Calculated properties

Within GGA-PBEsol, a (001) slab of Cs1 Na1 S2 Zn1 (≈8-Å-thick layer with the outermost S substituted by Te, indices in the ordered crystal's lattice basis) is found to have an ionization potential of 4.79 eV. Within HSE06 hybrid DFT, a (110) slab of F4 O2 Rb2 Te1 (~10 Å slab cut parallel to {10-10} of the hexagonal parent structure, with Tl occupying the outermost Rb sites) is found to have an ionization potential of 7.34 eV. Within GGA-PBEsol, the (100) surface of CuAsSe2 (space group Pna21) (11.4 Å film) is found to have an ionization potential of 4.87 eV. Within HSE06 hybrid DFT, cubic Cl6 Fe1 Fr2 Na1(110) (space group Fm$\bar{3}$m) (11.0 Å thin film) is found to have an ionization potential of 7.43 eV. Within GGA-PBEsol, rhombohedral Al1 P3(10$\bar{1}$1) (space group R$\bar{3}$m) (10.2 Å thin film) is found to have an ionization potential of 4.63 eV. orthorhombic As2 In3 P1(100) (space group Imm2) (4.3 Å thin film) was studied in HSE06 hybrid DFT, where its ionization potential equals 5.60 eV. A nanosheet of monoclinic ordered PdSe$_{0.5}$S$_{1.5}$ (space group Pc) (3-layer-thick film) was studied in rVV10, where its ionization potential equals 5.05 eV. tetragonal Ag1 Al2 Cu1 Se4(100) (space group I$\bar{4}$2m) (14.0 Å thin film) was studied in HSE06 hybrid DFT, where its ionization potential equals 6.17 eV.